With WC, we obtain for the (110) face of HgZnSSe (P222₁) (16.3 Å slab) an ionization energy of 5.55 eV.